Compound  Symmetry  System  Method  Remark  Result
(001)-oriented monoclinic SbP5 surface  No. 11  10.8 Å slab  PBEsol+D3(BJ)  doubtful: it includes the strain energy of another functional's geometry  surface formation energy 0.81 J/m^2
W6Ag  -  (110) film, about 8 Å thick ({521} on the underlying cubic axes), with Ta for the outermost W  vdW-DF2  -  density of states within about 0.2 eV of the Fermi energy 0.909 states/eV per atom
WRh8  -  (110) film, about 11 Å thick ({100} on the underlying cubic axes), with Pt for the outermost Rh  vdW-DF-cx  -  density of states within about 0.2 eV of the Fermi energy 0.936 states/eV per atom
VMo3Ga2C2  P3m1  -  DFT-r2SCAN  -  formation energy per atom -0.27 eV atom⁻¹
(010)-oriented orthorhombic ordered Mg0.5Cd0.5S surface  No. 26  7.0 Å slab  HSE06+BSE  -  binding energy of the first direct exciton 0.919 eV; optical gap (lowest bright exciton) 2.539 eV
tetragonal SrHF (strontium hydride fluoride)  No. 129  (100)-oriented surface, 14.3 Å slab  MS0  -  VBM depth below vacuum 4.24 eV
tetragonal TaSiTe  No. 129  nanosheet, thickness 1 layer  optB88-vdW  -  workfunction 4.30 eV
rhombohedral BiAs3  No. 166  neutral V(As) defect, As-rich case, periodic cell with 32 atoms  DFT-PBEsol  -  defect formation enthalpy ΔH_f 0.99 eV
(001)-oriented tetragonal Ti2As surface  No. 139  14.1 Å slab  DFT-r2SCAN  -  density of states within about 0.2 eV of the Fermi energy 0.939 states/eV per atom
monoclinic CaAg2GeS2Se2  No. 5  -  DFT-PBEsol  -  atomic volume 22.4 Å³ per atom
YCuSi  P63/mmc  (11-20) surface, 6.1 Å film  DFT (LDA)  -  workfunction 4.30 eV
Y3Sc3P2As3Sb  Cm  -  WC  doubtful: it includes the strain energy of another functional's geometry  energy of mixing ΔE_mix (reference states: Sc6P2As3Sb and Y6P2As3Sb, both in space group C2/m) 24.67 meV per atom